Simulation summary

Sn3MgCl8 (C222); hybrid DFT (HSE06); calculated least direct gap: 2.43 eV; calculated band gap with spin-orbit coupling: 2.27 eV; calculated least direct gap with spin-orbit coupling: 2.30 eV
C2AS (P2_1); r2SCAN with spin–orbit coupling; valence spin splitting: 0.00 meV; conduction spin splitting: 0.00 meV